Computed values

- adsorbed SiH4 on alpha-cristobalite SiO2(101), 4.9 single SiOH/nm², adsorbed as the whole molecule, 0.61 per square nanometre: rev-vdW-DF2//r2SCAN+rVV10 (remark: the same calculation in r2SCAN+rVV10 missed its lab check) binding energy to the surface (negative if bound) -0.19 eV
- 1,3-dimethylimidazol-2-ylidene adsorbed on amorphous HfO2 with 6.7 OH per nm², adsorbed as the whole molecule, 0.84 per square nanometre: r2SCAN+rVV10 (remark: not checked against measurements; one small patch, and a learned potential made the glass) binding energy to the surface (negative if bound) -1.71 eV
- CH3CH2OH_ads on ruthenium (0001): optB88-vdW//rev-vdW-DF2 (remark: the same calculation in rev-vdW-DF2 missed its lab check) ΔE_ads (negative for stable adsorption) -0.88 eV, reaction energy to form it from the gases CH4, H2O and H2 0.77 eV
- H2S at the OH-terminated Si(111) surface, one OH per topmost Si, adsorbed as the whole molecule, 0.87 per square nanometre: RPA@PBEsol//r2SCAN+rVV10 (remark: not checked against measurements; an idealized termination) binding energy to the surface (negative if bound) -0.29 eV
- Mo(C6H6)2 adsorbed on hydroxylated α-Al2O3(0001), with 15.3 bridging OH per nm², coverage 0.73 per nm², intact: HSE06-D3//r2SCAN+rVV10 (remark: not checked against measurements) binding energy to the surface (negative if bound) -0.96 eV
- HfBr4 on the bare tungsten (110) surface, adsorbed as the whole molecule, 0.88 per square nanometre: rev-vdW-DF2 (remark: the same calculation in r2SCAN+rVV10 missed its lab check; at best metastable, as a reacted form is lower in r2SCAN+rVV10) binding energy to the surface (negative if bound) -3.23 eV
- AlBrCl2 adsorbed on the (110) facet of Al3Ta with Al as the terminating layer: optB88-vdW//rev-vdW-DF2 (remark: the same calculation in rev-vdW-DF2 missed its lab check) ΔE_ads (negative for stable adsorption) -2.35 eV, formation energy referenced to solid Al and gas-phase HBr, HCl and H2 -5.62 eV
- B2H6 on the bare (101) surface of anatase TiO2, adsorbed as the whole molecule, 0.86 per square nanometre: HSE06-D3//r2SCAN+rVV10 (remark: not checked against measurements) binding energy to the surface (negative if bound) -0.50 eV
- Al(CH3)3 adsorbed on Al-terminated θ-CuAl2(001) precovered with 2.2 hfac per nm², 1.83 nm² cell, hfac: hexafluoroacetylacetonate: rev-vdW-DF2 (remark: this method missed its lab check on clean surfaces; the layer rearranges into a lower form than its reference; the search may have missed a lower arrangement of the layer) ΔE_ads (negative for stable adsorption) -0.60 eV
- TiCl4 adsorbed on Si-terminated TiSi(210) (axes b < c < a): r2SCAN+rVV10//rev-vdW-DF2 (remark: the same calculation in rev-vdW-DF2 missed its lab check) ΔE_ads (negative for stable adsorption) -2.46 eV, formation energy relative to Ti(s), HCl(g) and H2(g) -7.50 eV
- 1,3-cyclohexadiene on the Mo(321) surface, chd: 1,3-cyclohexadiene: r2SCAN+rVV10//rev-vdW-DF2 (remark: the same calculation in rev-vdW-DF2 missed its lab check) ΔE_ads (negative for stable adsorption) -3.34 eV, ΔE_f [CH4(g)/H2(g) reference] 4.06 eV
- GaEt3 adsorbed on β-Si3N4(0001) with 6.0 NH2 and 6.0 NH per nm², adsorbed as the whole molecule, 0.67 per square nanometre: ωB97M-V//r2SCAN+rVV10 (remark: not checked against measurements) binding energy to the surface (negative if bound) -1.22 eV